O monovacancy near the interface of Al2O3-capped, As-terminated In0.5Ga0.5As(001), 1.0 Å into the amorphous Al2O3 from interface 1, the upper As-terminated (001) face of In0.5Ga0.5As against Al2O3; DFT (r2SCAN) (remark: one site in one model; shallow levels aren't counted; includes a wider rearrangement of the stack); stable charge across the gap of In0.5Ga0.5As 0.00 e